hexagonal ScTiNi4Ga2 in P-6m2, #187
functional: r²SCAN
reflectance trough wavelength: 690 nm
reflectance at the dip: 50 %

orthorhombic ZrTaNb3 in Cmcm, #63
functional: r²SCAN
reflectance trough wavelength: 540 nm
reflectance at the dip: 46 %

cubic ScZrPdAu in F-43m, #216
functional: r²SCAN
reflectance trough wavelength: 460 nm
reflectance at the dip: 27 %

cubic LaCuAgIn in F-43m, #216
functional: r²SCAN
reflectance trough wavelength: 420 nm
reflectance at the dip: 36 %